DFT results

crystal & space group & system & functional & remark & result \\
\hline
monoclinic HfO$_2$ & P2$_1$/c & complex formed by a Sn dopant on a Hf site and a vacant O site, 3-fold Hf-coordinated O site, mean distance 2.08 Å, total magnetic moment 1 μB for q = +1 and 0 μB for q = 0 & HISS & one charge is never the lowest (negative U); such values missed their lab check & photon energy of vertical emission on electron capture at charge +1, if radiative 1.70 eV; vertical excitation energy from the defect level to the CBM, initial charge state 0 4.67 eV \\
oxygen vacancy near the Al$_2$O$_3$/GaN(0001) interface & - & depth 2.9 Å in a-Al$_2$O$_3$ from interface 2 with the N face (000$\bar{1}$) of GaN, site with 3 Al neighbours, E$_F$ = E$_V$(GaN), referenced to isolated O$_2$ molecules & r²SCAN & one site in one model; includes a wider rearrangement of the stack; a lower structure may be missing; not checked against measurements & defect formation energy in charge state +2 3.87 eV \\
rutile TiO2 with 1 Si for Ti in 8 formula units & - & (001) film at 0% biaxial strain, space group C2/m, the ideal rutile cell's axes a ≤ b & PBEsol & the same calculation in r2SCAN+rVV10 missed its lab check; r2SCAN+rVV10 missed a lab check of how strain shifts anatase's soft mode; undoped rutile TiO2 comes out much too soft & a-axis soft-mode frequency 79 1/cm; soft-mode frequency (E ∥ b) 79 1/cm; soft-mode frequency (E ∥ c) 114 1/cm; a-axis soft-mode contribution normalized to the a-axis ionic dielectric constant 0.13; soft-mode fraction of the ionic dielectric constant along b 0.13; soft-mode share of the c-axis lattice permittivity 0.48 \\
N vacancy in a stack of monoclinic HfO2(010) between TiN(001) electrodes with 3.7 more O per nm² & - & at interface 1, in the electrode monolayer next to the oxide, with 5 Ti–defect bonds, 9.4×10¹³ cm⁻² & r²SCAN & one site in one model; only its sign was checked against measurements & change in electron barrier height, ΔΦ$_B$,n (positive = higher EWF) 0.08 eV \\
CCH2CH2CCCH2CHC adsorbed on Ru(0001) & - & - & r²SCAN+rVV10//rev-vdW-DF2 & the same calculation in rev-vdW-DF2 missed its lab check & formation energy relative to CH$_4$(g) and H$_2$(g) 6.91 eV \\
trisilylamine adsorbed on bare Ta(110) & - & coverage 0.81 per nm², reacted: split into Si3NH3 (on Ta) and 6 × H (on Ta), 6 Si-H bonds opened & vdW-DF2 & the same calculation in r2SCAN+rVV10 missed its lab check & reactive chemisorption energy, gas-phase reference (negative = exothermic) -5.55 eV \\
polar orthorhombic (Pca21) HfO$_2$ with Al on 3.12% of the cation sites and Ta on 3.12% of the cation sites & - & cell and ions relaxed to zero stress, single Hf$_{30}$AlTaO$_{64}$ SQS cell, single-domain state, 1 along the long axis, 3 along P measured from the fluorite phase & PBEsol & not checked against measurements & stress-form piezoelectric constant (e33) -1.42 C/m²; stress-form piezoelectric constant (e31) -1.90 C/m²; stress-form piezoelectric constant (e32) -1.51 C/m²; stress-form piezoelectric constant (e15) -0.31 C/m²; stress-form piezoelectric constant (e24) 0.69 C/m² \\
titanium aluminum nitride TiAlN$_2$ & I4$_1$/amd & interstitial F ($\mathrm{F_{i}}$) diffusion, at rest F takes a site of N and pushes that atom out, in the slowest direction, within the (001) plane & PBEsol + harmonic transition-state theory on rescaled r²SCAN geometries and vibrations & not checked against measurements; most of the impurity would be trapped at vacancies, so a measured diffusivity would be lower; reaching this path from the most stable site may cost more & log10 of the diffusion coefficient in m²/s at 100 °C -24.6; log10 of the diffusion coefficient in m²/s at 400 °C -16.7; log10 of the diffusion coefficient in m²/s at 800 °C -13.0; activation energy for diffusion from the Arrhenius slope at 400 °C 1.31 eV; base-10 logarithm of the Arrhenius prefactor for diffusion in m²/s at 400 °C -6.9 \\
lutetium iridium germanide Lu$_3$Ir$_2$Ge$_3$ & Cmcm & r2SCAN-optimized geometry with lattice parameters a < b < c & r²SCAN + spin-orbit coupling & - & ballistic-limit conductance per cross-sectional area, current crossing the (111) plane 0.345 ×10¹⁵ S/m² \\
InGaZnO$_4$ with an amorphous structure & - & In atom (with a share of the trapped electrons; neighbours O at 2.06, 2.31, 2.31 and 2.38 Å; nearest metal Zn at 2.86 Å; 1.63 Å from the defect) at an O vacancy (charge 0; the missing O was bonded to 3 In and 1 Zn; nearest metals Zn at 1.6 Å, In at 1.6 Å, In at 2.3 Å, In at 2.5 Å and Ga at 3.6 Å) & LAK on r²SCAN geometries & such values missed their lab check, which had only other elements; a learned potential made the glass & QCC C_Q for In-115 -327 MHz; quadrupolar asymmetry 0.55 \\
single Ir adatom on Si0.5Ge0.5(100)-(2×1), with one H on each dimer atom & - & surface reaction allowed & PBEsol & the same calculation in r2SCAN+rVV10 missed its lab check; it reacts with the surface, and a lower structure may well be missing & atomic binding energy to the surface, referenced to the atom in vacuum (positive if bound) 6.62 eV \\
amorphous-phase SiO$_2$ & - & one triplet O2 molecule, at the bottleneck of one simulation cell, in a ring of 9 Si and 9 O, centered 2.25 Å from the nearest atom of the unperturbed glass, shortest O–O contact 2.56 Å & r²SCAN+rVV10 & not checked against measurements; a learned potential made the glass; the search can miss sites where the gas takes an electron or reacts & energy barrier for permeation from the gas phase to the highest saddle point on the most favourable path through the glass 0.57 eV; diffusion activation energy E$_D$ (maximum along the most favourable pathway through the glass, measured from the most stable site) 0.87 eV; zero-point energy correction to the permeation barrier 0.05 eV \\
ZrO$_2$:Sc (12.5 cat%) in the monoclinic P21/c phase with compensating V_O on 3.12% of sites & - & σ = 0, single SQS configuration, Zr$_{28}$Sc$_4$O$_{62}$ & PBEsol & - & average low-frequency dielectric constant at constant strain 19.9; lowest eigenvalue of the clamped static dielectric tensor 17.0; intermediate principal clamped static permittivity ε^S 20.8; highest principal static relative permittivity at constant strain 21.9 \\
decomposition of surface-bound CN to surface-bound carbon and nitrogen atoms on cobalt/silicon-terminated CoSi(100) & - & - & harmonic transition-state theory on r²SCAN+rVV10//rev-vdW-DF2 & the same calculation in rev-vdW-DF2 missed its lab check on barriers; the slab's lower magnetic state isn't used & log10 of the forward rate coefficient in s⁻¹ at 200 °C -11.9; log10 of the forward rate coefficient in s⁻¹ at 300 °C -7.6; log10 of the forward rate coefficient in s⁻¹ at 400 °C -4.6 \\
C$_2$H$_2$* dissociation to 2 CH* on Cu(111) & - & - & harmonic transition-state theory on rev-vdW-DF2 & this method missed its lab check on barriers; the saddle has no imaginary mode on a rigid slab & log10 of the forward rate coefficient in s⁻¹ at 200 °C -8.5; log10 of the forward rate coefficient in s⁻¹ at 300 °C -4.8; log10 of the forward rate coefficient in s⁻¹ at 400 °C -2.1; base-10 logarithm of the per-site reverse rate constant in s⁻¹ at 300 °C and unit coverages 10.6; log₁₀ of the surface reaction probability per collision from the gas phase at 300 °C -8.9 \\
neutral Se atom interacting with a neutral Sb atom in vacuum & - & state: lowest found, ratio: interaction energy / unscreened nuclear repulsion energy & scalar-relativistic r²SCAN & not checked against measurements & screening function at an interatomic distance of 0.7 Å 0.0240; screening function at an interatomic distance of 0.8 Å 0.0167; screening function at an interatomic distance of 0.9 Å 0.0115; screening function at an interatomic distance of 1 Å 0.00800; screening function at an interatomic distance of 1.1 Å 0.00566; screening function at an interatomic distance of 1.2 Å 0.00405 \\
Ir(cyclo[CCHCHCHCH])(CO)2 adsorbed on Si-terminated IrSi(011) (axes b < a < c) & - & - & optB88-vdW//rev-vdW-DF2 & the same calculation in rev-vdW-DF2 missed its lab check & E$_f$ (vs. Ir(s), CH$_4$(g), H$_2$O(g), H$_2$(g)) 7.96 eV \\
unmodified molybdenum (110) & - & ordered monolayer of the carboxylic acid C13H23F3O2 (R-COOH → RCOO* + ½ H2, R = 12,12,12-trifluorododecyl), 3.58 molecules/nm², 1 per cell & rev-vdW-DF2 & not checked against measurements & Φ$_{bare}$ 4.86 eV \\
gaseous NbO2F & - & name: fluorodioxoniobium & r²SCAN-D4//ωB97X-D3(BJ) & not checked against measurements & IP_vert 10.85 eV; adiabatic IE 10.53 eV; electron affinity (vertical) 2.11 eV; adiabatic electron affinity E$_{ea}$ 2.28 eV; negative-ion vertical detachment energy 2.38 eV \\
Pt(111) with a terrace F coverage of 0.9 nm⁻² & - & etch step *PtF4 + *F → PtF5(g) (the Pt is an adatom, and takes F from the terrace), surface area of 1.07 nm² per cell & r²SCAN+rVV10 & its electronic state is in doubt & vibrational zero-point correction to ΔE‡, relative to the first structure on the path -0.01 eV \\
aqueous reaction H13FSi9 (SMILES F[Si]12[SiH2][SiH]3[SiH2][SiH]([SiH2][SiH]1[SiH2]3)[SiH2]2) + H2O → H15FOSi9 (SMILES O[Si]1(F)[SiH2][SiH]2[SiH2][SiH2][SiH2][SiH]([SiH2]2)[SiH2]1) & - & in pure water, 1 M undissociated molecules, continuum solvation only & PBE0-D3(BJ)/SMD//B3LYP-D4 & checked against only a few measurements & Gibbs free energy of reaction at 25 °C -56.8 kJ/mol \\
atomic O/TiC(100), clean surface & - & adsorbate density 0.82 nm^-2 & vdW-DF2 & - & shortest O-Ti bond length between adsorbate and surface 2.16 Å \\
bare W(110) slab & - & reaction Hf(NMe2)4 → Hf(NMe2)3* + NMe2* (Hf(NMe2)4 = tetrakis(dimethylamido)hafnium) at a full inhibitor layer of 1-hexyne (bound by BuCCH → C6H9* + ½ H2; 5.4 per nm²), less one molecule per cell,, at a gas pressure of 10 Pa, in a 1.48 nm² simulation cell & transition-state theory on optB88-vdW//r²SCAN+rVV10 & not checked against measurements; from a constrained structure, not a true saddle; the final products' energy is unknown; with estimated vibrations & log10 of the net rate per site in s⁻¹ at 150 °C, ignoring competing reactions -54.1; log10 of the net rate per site in s⁻¹ at 250 °C, ignoring competing reactions -45.1; log10 of the net rate per site in s⁻¹ at 350 °C, ignoring competing reactions -39.0 \\
H$_3$PO$_4$-assisted hydrolysis of the Si–N bond in the silicon nitride cluster model Si(NH$_2$)F$_2$-NHSiH$_3$ in aqueous solution & - & extra explicit waters: 3, etchant: 1 M, mechanism: associative & PBE0-D3(BJ)/SMD//B3LYP-D4 & this method missed its lab check; in ωB97M-V/SMD it lies below a neighboring minimum, so is no barrier from that side & ΔG‡ of TS4 (H transfer) measured from the separated reactants at 25 °C -57.2 kJ/mol; Gibbs energy of the seventh transition state relative to the separated reactants (H transfer, 25 °C) -53.3 kJ/mol \\
(0001)-oriented AlN with three-quarters of a monolayer of fluorine atoms, referenced to the topmost aluminum layer & - & surface Al atom (bonded to F and 3 N; 1.7 Å below the surface's top heavy atom; one of 3 alike) & PBEsol ΔSCF on r²SCAN+rVV10 geometries & its lab check passed, but had no case like this; the slab has an unscreened polarization field; the slab's own field lowers the top's lines by roughly 0.55 eV against the substrate's & Al 2p3/2 CLS relative to the substrate component 0.01 eV \\
the gas-phase ion-pair formation e⁻ + SnH2(py) → SnH(py)⁺ + H⁻ + e⁻ & - & py: pyridine & PBE0-D3(BJ)//ωB97X-D3(BJ) & not checked against measurements & thermodynamic threshold energy at 0 K 7.71 eV \\
reaction MnOCl⁺(g, rearranged) → MnCl⁺(g) + O(g) & - & - & ωB97M-V//ωB97X-D3(BJ) & not checked against measurements; a ground state's spin is unsure & ΔE$_{diss}$(0 K) 1.91 eV \\
gas-phase protolysis MoH2Cp2 + HI → MoH2CpI + CpH & - & - & PBE0-D3(BJ)//ωB97X-D3(BJ) & the same calculation in ωB97M-V missed its lab check on transition metals' reaction enthalpies & ΔH of reaction at 298 K 129.6 kJ/mol \\
hydroxylated α-Al2O3(0001), with 15.3 bridging OH per nm² & - & Ga atom (bonded to 3 C, and to O of the surface) of intact adsorbed GaMe3, coverage 0.73 per nm² & r²SCAN ΔSCF on r²SCAN+rVV10 geometries & not checked against measurements & Ga 2p3/2 binding energy minus that of Ga bonded to 3 C in gaseous trimethylgallium -2.22 eV; initial-state part of the Ga 2p3/2 shift (relative to Ga bonded to 3 C in gaseous GaMe3) -1.21 eV; final-state (screening) part of the Ga 2p3/2 shift (relative to Ga bonded to 3 C in gaseous GaMe3) -1.01 eV \\
zincblende InP & F$\bar{4}$3m & Al dopant on an In site, neutral charge state, defect density 1×10²⁰ cm⁻³ & HSE06 (partly with r²SCAN force constants) + T-matrix and Boltzmann transport & the same calculation in r2SCAN missed its lab check & lattice thermal conductivity at 300 K with defect scattering from the mass difference only 39.2 W/m·K; κ$_{lat}$ at 300 K with the defect modeled as a pure force-constant perturbation 58.2 W/m·K \\
B-doped Si$_3$Ge (P-4m2, 0.694% of Si sites substituted, 2.5×10²⁰ cm⁻³) & - & ordered alloy, periodic array of neutral dopants, site beside 4 Si, at the undoped r2SCAN lattice, a competing form, moved to the site beside 2 Si and 2 Ge, site symmetry mm2 & r²SCAN & not checked against measurements & relative energy ΔE with respect to the lowest-energy configuration of site symmetry -42m 0.120 eV; mean NN distance d$_{NN}$ of B 2.117 Å; distance from B to its closest neighboring atom 2.086 Å; maximum B–ligand bond length 2.149 Å; B off-center displacement 0.02 Å \\
single Sn_Si defect 4.4 Å beneath the Si-terminated t-WSi$_2$(112) surface & - & - & BEEF-vdW on rescaled rev-vdW-DF2 geometries & the same calculation in rev-vdW-DF2 missed its lab check on pure metals & substitution energy referenced to solid α-Sn and solid Si 2.22 eV \\